* hcp Co in P63/mmc, Hf on Co's site: PBEsol (remark: the same calculation in RPBE missed its lab check) defect relaxation volume 8.2 Å^3, biaxial strain coefficient of the formation energy, (001) plane, tensile strain positive -165 meV/%, strain coefficient of the formation energy for uniaxial stress along [100], tension positive -48 meV/%
* rutile SnO2 in P42/mnm, tetragonal, In_Sn center, ground-state structure at each charge state q: HSE06 (remark: not checked against measurements) relaxation volume in charge state +1 with the Fermi level at the valence band maximum 6.8 Å^3, relaxation volume at charge +1, Fermi level at the bottom of the conduction band 15.6 Å^3
* monoclinic HfO2, B_i center, ground-state structure at each charge state q: DD-r2SCAN (remark: not checked against measurements) relaxation volume in charge state -1 with the Fermi level at the valence band maximum 3.9 Å^3, relaxation volume at charge -1, Fermi level at the bottom of the conduction band 2.7 Å^3, biaxial strain coefficient of the formation energy ((001) plane, tensile strain positive) in charge state -1, Fermi energy at the valence-band maximum -224 meV/%, ∂E_form/∂ε for [100] uniaxial loading with free lateral relaxation, tensile strain positive, charge -1, Fermi energy at the VBM -40 meV/%
* θ-CuAl2 in I4/mcm, tetragonal, Mg_Al center: r²SCAN (remark: not checked against measurements) defect relaxation volume 4.0 Å^3, biaxial strain coefficient of the formation energy, (001) plane, tensile strain positive -50 meV/%, strain coefficient of the formation energy for uniaxial stress along [100], tension positive -16 meV/%
* indium gallium zinc oxide (InGaZnO4) in P2/m, monoclinic, V_Zn–W_In, ordered cation distribution, stable (not metastable) configuration for each charge state: DD-r2SCAN (remark: not checked against measurements) relaxation volume in charge state +2 with the Fermi level at the valence band maximum 0.6 Å^3, relaxation volume at charge +2, Fermi level at the bottom of the conduction band 7.9 Å^3
* α-quartz GeO2 in P3121, N on O's site, in its lowest form at each charge: HSE06 (remark: not checked against measurements) relaxation volume in charge state -1 with the Fermi level at the valence band maximum 2.1 Å^3, relaxation volume at charge -1, Fermi level at the bottom of the conduction band -6.9 Å^3, biaxial strain coefficient of the formation energy ((001) plane, tensile strain positive) in charge state -1, Fermi energy at the valence-band maximum -16 meV/%, minimum ∂E_form/∂ε over orientations, uniaxial tension along [100] with lateral relaxation, charge state -1, Fermi level at Ev -10 meV/%, max ∂E_form/∂ε for [100] uniaxial stress, tension positive, maximum taken over orientations, charge state q = -1, εF = VBM 2 meV/%
* sapphire (Al2O3), V_O–V_Al, ground-state structure at each charge state q: DD-r2SCAN (remark: not checked against measurements) relaxation volume in charge state -1 with the Fermi level at the valence band maximum 4.2 Å^3, relaxation volume at charge -1, Fermi level at the bottom of the conduction band -3.8 Å^3, biaxial strain coefficient of the formation energy ((001) plane, tensile strain positive) in charge state -1, Fermi energy at the valence-band maximum -181 meV/%, minimum ∂E_form/∂ε over orientations, uniaxial tension along [100] with lateral relaxation, charge state -1, Fermi level at Ev -101 meV/%, max ∂E_form/∂ε for [100] uniaxial stress, tension positive, maximum taken over orientations, charge state q = -1, εF = VBM -8 meV/%
* Ni3Al in Pm-3m, C trapped at a vacancy of Ni, C next to 5 Ni: r²SCAN (remark: run without spin, though r2SCAN would give the crystal moments; rough, from a coarse k-mesh) defect relaxation volume 3.2 Å^3